Simulation summary

Sr2AgAu3Ge4 (P-4m2) | DFT (r2SCAN) | number of electrons in occupied 4p states per Ge atom: 3.2 | centre of gravity of the occupied Ge 4p states with respect to the Fermi energy: -3.01 eV